{"formula": "gaseous BHMe⁺", "case": "singlet, cation of: hydrido(methyl)boron", "xc": "ωB97X-D3(BJ)", "B Hirshfeld charge [e]": 0.63, "charge from Hirshfeld population analysis on the lone H bound to the central B [e]": 0.08, "Hirshfeld (stockholder) charge of the coordinated methyl group [e]": 0.29}
{"formula": "gaseous BHI", "case": "name: hydridoiodoboron", "xc": "ωB97X-D3(BJ)", "B Hirshfeld charge [e]": 0.04, "H Hirshfeld charge [e]": -0.04, "I Hirshfeld charge [e]": 0.00, "Hirshfeld Nα − Nβ for the B atom": 0.77, "Hirshfeld Nα − Nβ for the H atom": 0.07, "Hirshfeld Nα − Nβ for the I atom": 0.16}
{"formula": "gaseous BMeI2", "case": "name: diiodo(methyl)borane", "xc": "ωB97X-D3(BJ)", "B Hirshfeld charge [e]": 0.09, "Hirshfeld (stockholder) charge of the coordinated methyl group [e]": -0.04, "Hirshfeld charge on each I atom [e]": -0.03}
{"formula": "gaseous B(SiH3)Cl2", "case": "name: dichloro(silyl)borane", "xc": "ωB97X-D3(BJ)", "B Hirshfeld charge [e]": 0.07, "Hirshfeld group charge q(silyl) [e]": 0.03, "Hirshfeld charge on each Cl atom [e]": -0.05}
{"formula": "gaseous B(SiMe3)Cl2", "case": "name: dichloro(trimethylsilyl)borane", "xc": "ωB97X-D3(BJ)", "B Hirshfeld charge [e]": 0.06, "Hirshfeld charge on the trimethylsilyl ligand [e]": 0.07, "Hirshfeld charge on each Cl atom [e]": -0.07}
{"formula": "gaseous B(O)Me", "case": "name: methyloxoboron", "xc": "ωB97X-D3(BJ)", "B Hirshfeld charge [e]": 0.32, "O Hirshfeld charge [e]": -0.37, "Hirshfeld (stockholder) charge of the coordinated methyl group [e]": 0.06}
{"formula": "gaseous BEt3⁺", "case": "doublet, cation of: triethylborane", "xc": "ωB97X-D3(BJ)", "B Hirshfeld charge [e]": 0.30, "least positive Hirshfeld charge on one ethyl ligand [e]": 0.14, "most positive Hirshfeld charge on one ethyl ligand [e]": 0.40, "Hirshfeld Nα − Nβ for the B atom": 0.19, "lowest Hirshfeld spin population on one ethyl ligand": 0.08, "highest Hirshfeld spin population on one ethyl ligand": 0.59}
{"formula": "gaseous BCl2(OSiH3)", "case": "name: dichloro(siloxy)borane", "xc": "ωB97X-D3(BJ)", "B Hirshfeld charge [e]": 0.23, "lowest net atomic charge on Cl from Hirshfeld population analysis [e]": -0.08, "most positive stockholder (Hirshfeld) charge of any Cl atom [e]": -0.07, "Hirshfeld charge on the siloxo ligand [e]": -0.09}
{"formula": "gaseous BMe2Br⁺", "case": "doublet, cation of: bromodimethylborane", "xc": "ωB97X-D3(BJ)", "B Hirshfeld charge [e]": 0.25, "lowest net Hirshfeld charge of an individual CH₃ ligand [e]": 0.11, "most positive Hirshfeld charge of an individual coordinated methyl group [e]": 0.22, "Br Hirshfeld charge [e]": 0.41, "Hirshfeld Nα − Nβ for the B atom": 0.08, "Hirshfeld spin population per methyl ligand (minimum value)": 0.02}
{"formula": "gaseous BFI2", "case": "name: fluorodiiodoborane", "xc": "ωB97X-D3(BJ)", "B Hirshfeld charge [e]": 0.15, "F Hirshfeld charge [e]": -0.12, "Hirshfeld charge on each I atom [e]": -0.01}
{"formula": "gaseous BHI⁺", "case": "singlet, cation of: hydridoiodoboron", "xc": "ωB97X-D3(BJ)", "B Hirshfeld charge [e]": 0.42, "H Hirshfeld charge [e]": 0.07, "I Hirshfeld charge [e]": 0.51}
{"formula": "gaseous BMe(NH3)⁺", "case": "doublet, cation of: ammine(methyl)boron", "xc": "ωB97X-D3(BJ)", "B Hirshfeld charge [e]": 0.29, "Hirshfeld (stockholder) charge of the coordinated methyl group [e]": 0.10, "Hirshfeld charge of the ammine ligand [e]": 0.61, "Hirshfeld Nα − Nβ for the B atom": 0.78, "CH3 spin population (Hirshfeld)": 0.11, "Hirshfeld spin population on the NH3 ligand": 0.12}
{"formula": "gaseous BCl2(NMe3)⁻", "case": "singlet, in loosely held pieces, anion of: dichloro(trimethylamine)boron", "xc": "ωB97X-D3(BJ)", "B Hirshfeld charge [e]": -0.27, "lowest net atomic charge on Cl from Hirshfeld population analysis [e]": -0.31, "most positive stockholder (Hirshfeld) charge of any Cl atom [e]": -0.30}
{"formula": "gaseous BFCl", "case": "name: chlorofluoroboron", "xc": "ωB97X-D3(BJ)", "B Hirshfeld charge [e]": 0.18, "F Hirshfeld charge [e]": -0.12, "Cl Hirshfeld charge [e]": -0.06, "Hirshfeld Nα − Nβ for the B atom": 0.78, "Hirshfeld Nα − Nβ for the F atom": 0.08, "Hirshfeld Nα − Nβ for the Cl atom": 0.14}
{"formula": "gaseous BEt⁺", "case": "doublet, rearranged, cation of: ethylboron", "xc": "ωB97X-D3(BJ)", "B Hirshfeld charge [e]": 0.45, "Hirshfeld Nα − Nβ for the B atom": 0.79}
{"formula": "gaseous B(SH)3", "case": "name: tris(sulfanyl)borane", "xc": "ωB97X-D3(BJ)", "B Hirshfeld charge [e]": 0.03, "net charge on each mercapto group from Hirshfeld population analysis [e]": -0.01}
{"formula": "gaseous BCl2(Me-amd)⁺", "case": "doublet, cation of: dichloro(N,N'-dimethylacetamidinato)borane", "xc": "ωB97X-D3(BJ)", "B Hirshfeld charge [e]": 0.14, "Hirshfeld charge on each Cl atom [e]": -0.07, "Hirshfeld charge on the N,N'-dimethylacetamidinato ligand [e]": 1.00, "Hirshfeld Nα − Nβ for the B atom": 0.02, "Hirshfeld spin population ρ_spin of each Cl": 0.02, "Hirshfeld spin population on the N,N'-dimethylacetamidinato ligand": 0.95}
{"formula": "gaseous BMe(NMe3)⁺", "case": "doublet, cation of: methyl(trimethylamine)boron", "xc": "ωB97X-D3(BJ)", "B Hirshfeld charge [e]": 0.23, "Hirshfeld (stockholder) charge of the coordinated methyl group [e]": 0.07, "Hirshfeld charge on the trimethylamine ligand [e]": 0.71, "Hirshfeld Nα − Nβ for the B atom": 0.74, "CH3 spin population (Hirshfeld)": 0.11, "Hirshfeld spin population on the trimethylamine ligand": 0.15}
{"formula": "gaseous BHF", "case": "name: fluorohydridoboron", "xc": "ωB97X-D3(BJ)", "B Hirshfeld charge [e]": 0.17, "H Hirshfeld charge [e]": -0.04, "F Hirshfeld charge [e]": -0.13, "Hirshfeld Nα − Nβ for the B atom": 0.80, "Hirshfeld Nα − Nβ for the H atom": 0.10, "Hirshfeld Nα − Nβ for the F atom": 0.09}
{"formula": "gaseous B(CF3)2⁺", "case": "singlet, rearranged, cation of: bis(trifluoromethyl)boron", "xc": "ωB97X-D3(BJ)", "B Hirshfeld charge [e]": 0.21}
{"formula": "gaseous B(NH3)⁺", "case": "singlet, cation of: ammineboron", "xc": "ωB97X-D3(BJ)", "B Hirshfeld charge [e]": 0.35, "Hirshfeld charge of the ammine ligand [e]": 0.65}
{"formula": "gaseous BCl2(NHMe)", "case": "name: dichloro(methylamino)borane", "xc": "ωB97X-D3(BJ)", "B Hirshfeld charge [e]": 0.17, "Hirshfeld charge on each Cl atom [e]": -0.09, "Hirshfeld charge on the methylamido ligand [e]": 0.02}
{"formula": "gaseous BH3(AsH3)⁻", "case": "doublet, in loosely held pieces, anion of: (arsine)trihydridoboron", "xc": "ωB97X-D3(BJ)", "B Hirshfeld charge [e]": -0.24, "Hirshfeld Nα − Nβ for the B atom": 0.14}
{"formula": "gaseous BF2(OH2)⁺", "case": "singlet, cation of: aquadifluoroboron", "xc": "ωB97X-D3(BJ)", "B Hirshfeld charge [e]": 0.54, "Hirshfeld charge on each F atom [e]": -0.07, "Hirshfeld charge on the aqua ligand [e]": 0.59}